Crystal; Space group; Case; Theory; Remark; Result
Sn₃Ta₂Hf; Cmmm; -; r2SCAN meta-GGA; -; cell volume per atom 22.3 Å^3/atom
CoNi₂Se₆; Pbca; -; r2SCAN meta-GGA; -; "rigidity modulus 54 GPa; Young modulus 132 GPa"
NbLa₂Sr₂As₅; P2₁/m; spin polarisation off; r2SCAN meta-GGA; -; cell volume per atom 28.7 Å^3/atom
Al₂Co₅Ca₃Si₅; Pmm2; -; r2SCAN meta-GGA; -; cell volume per atom 15.4 Å^3/atom
MnNiTe; F-43m; -; r2SCAN meta-GGA; -; formation energy from the elements -0.33 eV per atom
(100) B20 FeGe surface; -; -; r2SCAN meta-GGA; -; work function φ 4.58 eV
PbZnO2(OH)2; P21/c; -; r²SCAN+rVV10; -; "rigidity modulus 60 GPa; Young modulus 156 GPa"
GaYSrTe₄; I4/mcm; -; r2SCAN meta-GGA; -; "ρ_calc 5.57 g/cm³; energy relative to competing phases 218 meV atom⁻¹; atomisation energy per atom 3.67 eV per atom"
V3Tc3MnRu; R3m; (11-20) surface; r²SCAN+rVV10; -; work function φ 4.80 eV
VCo₂O₅; C2/c; -; r²SCAN+U; -; formation energy from the elements -1.70 eV per atom
Ni₂ZnO₄; I4₁/amd; u: 13.0, double counting: following, bands: pbesol, kelvin: 600; PBEsol+DMFT at 600 K with U = 13 eV; -; proportion of states on the magnetic ions at the poorer edge of the DMFT band gap, defined as 0 if the gap is absent or set by a broad band 0.00 %
V₂Fe₄SrO₁₂; R3m; -; r²SCANh; -; cell volume per atom 12.5 Å^3/atom
Cs3Mn3InAsF9; I-42m; -; r2SCAN meta-GGA; -; bulk modulus B_0 65 GPa
ZnFe₆; R-3m; -; r2SCAN meta-GGA; -; "maximum on-site magnetic moment 2.83 μB; magnetization 2.21 T; magnitude of the spin polarization at the Fermi level 55 %; magnetic energy difference ΔE = E_other − E_FM (lowest-energy other order) 52 meV per magnetic atom"
AlRu₂Mn₂; I4/mmm; -; r2SCAN meta-GGA; -; net spin moment 0.00 μB per atom
MoGd₂O₅; P4/m; -; r2SCAN meta-GGA; -; formation energy from the elements -3.17 eV per atom
MoZr₄C₅; R-3m; -; r2SCAN meta-GGA; -; formation energy from the elements -0.78 eV per atom
MoV₂Sr₃Ge₃; Pmmn; -; r2SCAN meta-GGA; -; net spin moment 0.00 μB per atom
ScPS₄; C2/c; -; HSE06 hybrid DFT; -; calculated smallest valence-to-conduction band separation at the same k-point 3.06 eV
Al₄CoFe₃; I4/mmm; -; r2SCAN meta-GGA; -; formation energy from the elements -0.28 eV per atom
(150) FeLuGe₂ surface; Cmcm; spin polarisation off; DFT (PBEsol); -; work function φ 4.32 eV
SnZn₃Ti₂; P-62m; -; r2SCAN meta-GGA; -; "ρ_calc 6.51 g/cm³; energy relative to competing phases 135 meV atom⁻¹; atomisation energy per atom 3.00 eV per atom; D(E_F) 0.39 per eV per atom"
Sr2Hf2S7; C2/m; (101) surface; r²SCAN+rVV10; perhaps lowered by a distortion; surface energy 0.53 J/m^2
TcV₃Th₂; R-3m; -; r2SCAN meta-GGA; -; "ρ_calc 10.20 g/cm³; energy relative to competing phases 237 meV atom⁻¹; atomisation energy per atom 5.33 eV per atom; D(E_F) 0.89 per eV per atom"